We ran HISS on a Si dangling bond (backed by two Si and one O) near the interface of HfO2/SiO2 on Si(001) (0.5 Å into the Si from interface 4, the lower (001) face of Si against SiO2, total charge -1, reaction: Si-H + H in a bond of the channel → bare Si + H2) (remark: one path at one site in one model; the bonds that change differ from those named; the same calculation in HSE06 missed its lab check) and found that its energy of the initial state relative to the neutral dangling bond alone, H2 in the gas and an electron at the conduction edge of Si is -0.87 eV and its energy of the transition state relative to the neutral dangling bond alone, H2 in the gas and an electron at the conduction edge of Si is 0.91 eV.
When a dangling orbital on nitrogen bridging two Si atoms close to where nitrided SiO2 meets the (001) face of silicon (1.9 Å into the amorphous SiO2 from interface 2, total charge -1, reaction: N-H + H in a bond of the channel → bare N + H2) is calculated with HSE06 (remark: one path at one site in one model; the bonds that change differ from those named; not checked against measurements), the energy of the initial state relative to the neutral dangling bond alone, H2 in the gas and an electron at the conduction edge of Si is -1.55 eV, the energy of the transition state relative to the neutral dangling bond alone, H2 in the gas and an electron at the conduction edge of Si is -0.32 eV and the energy of the final state relative to the neutral dangling bond alone, H2 in the gas and an electron at the conduction edge of Si is -0.44 eV.